Computed values

Task: estimate the DFT (LDA) result for a (1 0 0) slab of Au4InPd (space group C2/m, #12) (13.0 Å film).
Answer: work function 4.90 eV

Task: estimate the DFT (LDA) result for the (100) surface of CaY2O2 (space group I4/mmm) (7.8 Å film).
Answer: work function 2.77 eV

Task: estimate the DFT-PBEsol result for a (0 1 0) slab of CaN6Zr5 (space group C2/m, #12) (4.9 Å film).
Answer: work function 3.12 eV

Task: estimate the vdW-DF3-opt1 result for a (1 1 0) slab of Ag2BiIn3 (space group Fmm2, #42) (9.9 Å film).
Answer: work function 4.23 eV

Task: estimate the DFT-r2SCAN result for a (0001) slab of AuPt2 (space group P-3m1, #164) (7.0 Å film) (remark: doubtful).
Answer: work function 6.07 eV

Q: What does HSE03 give for a (1 0 0) slab of As2CuLu (space group P4/nmm, #129) (9.5 Å film)?
A: The work function is 4.57 eV.

Task: estimate the HISS result for a (1 0 0) slab of AlGaPd (space group I4mm, #107) (10.0 Å film).
Answer: work function 4.46 eV

Q: What does DFT-r2SCAN give for a (10-10) slab of Ba2IrNiZn6 (space group R-3m, #166) (7.6 Å film)?
A: The work function is 2.90 eV.

Task: estimate the DFT-HSE06 result for a (10-11) slab of Au2CTi2 (space group R-3m, #166) (5.2 Å film).
Answer: work function 3.85 eV

Q: What does WC give for a (1 0 0) slab of BaNi3P2 (space group C2/m, #12) (13.2 Å film)?
A: The work function is 2.74 eV.

Q: What does optB88-vdW give for a (001) film of LaPtGa2 (about 9 Å thick (on the ordered crystal's own axes), with Al for the outermost Ga)?
A: The work function is 4.05 eV.

Task: estimate the WC result for a (001) surface slab of F3InLi (about 13 Å thick (on the ordered crystal's own axes), with Ga for the outermost In).
Answer: work function 5.37 eV

Task: estimate the DFT-HSE06 result for the (110) surface of Sc4PtIn3 (space group P4/mmm) (4.6 Å film).
Answer: work function 3.60 eV

Q: What does DFT-HSE06 give for a (100) surface slab of Al3Ta2 (about 9 Å thick, with Ge for the outermost Al)?
A: The work function is 4.13 eV.

Task: estimate the rMGGAC result for a nanosheet of β-CoH2O2 (2 layers) (remark: doubtful: the run may have ended in a false, metastable or unconverged electronic or spin state).
Answer: work function 1.71 eV

Q: What does DFT-PBEsol give for a (1 0 0) slab of Cu2Si2Yb (space group I4/mmm, #139) (3.9 Å film)?
A: The work function is 4.06 eV.

Task: estimate the DFT-r2SCAN result for a (1 0 0) slab of B2CaCo2N (space group I4/mmm, #139) (3.4 Å film).
Answer: work function 3.83 eV

Task: estimate the DFT-PBEsol result for a (1 0 0) slab of Co2Ni3Pt5 (space group C2/m, #12) (8.1 Å film).
Answer: work function 4.94 eV

Task: estimate the r2SCAN+SOC result for a (1 0 0) slab of CaGe2PdPt (space group I-4m2, #119) (6.4 Å film).
Answer: work function 3.98 eV

Q: What does DFT-PBEsol give for a (10-10) slab of In3La3Pt2Rh (space group P-62m, #189) (6.6 Å film)?
A: The work function is 2.81 eV.

Task: estimate the r2SCAN+rVV10 result for the (110) surface of TiNbMnRu (space group P4mm) (19.3 Å film).
Answer: work function 4.64 eV

Q: What does DFT-r2SCAN give for the (001) surface of V3Cr2 (space group I4/mmm) (14.5 Å film)?
A: The work function is 3.97 eV.

Task: estimate the r2SCAN+rVV10 result for a (0 0 1) slab of NiPtZn3 (space group C2/c, #15) (8.6 Å film).
Answer: work function 4.90 eV

Q: What does r2SCAN+SOC give for the (001) surface of Ti3MoIr (space group Cmcm) (8.8 Å film)?
A: The work function is 4.53 eV.

Task: estimate the DFT-HSE06 result for the (11-20) surface of ZrAuGa (space group P63mc) (6.5 Å film).
Answer: work function 4.57 eV

Task: estimate the DFT-r2SCAN result for a (1 1 0) slab of NbTi (space group Pm-3m, #221) (18.2 Å film).
Answer: work function 4.56 eV

Q: What does DFT-r2SCAN give for the (110) surface of VWGe4 (space group P4/mmm) (6.9 Å film)?
A: The work function is 4.22 eV.

Task: estimate the r2SCAN+SOC result for a (1 1 0) slab of AgTa8 (space group I4/mmm, #139) (13.6 Å film).
Answer: work function 4.83 eV

Q: What does DFT-r2SCAN give for a (1 1 0) slab of LiPbRhZr (space group F-43m, #216) (13.7 Å film)?
A: The work function is 3.14 eV.

Q: What does DFT-HSE06 give for a (010) surface slab of Al2Pt3ZnZr3 (about 12 Å thick ({10-10} on the underlying hexagonal axes), with Ni for the outermost Pt)?
A: The work function is 3.83 eV.

Task: estimate the DFT-r2SCAN result for a (111) surface slab of NNi6Pd2 (about 8 Å thick (on the ordered crystal's own axes)).
Answer: work function 5.17 eV

Q: What does DFT-HSE06 give for a (10-10) slab of OPb2Ti6 (space group P-3m1, #164) (5.1 Å film)?
A: The work function is 4.02 eV.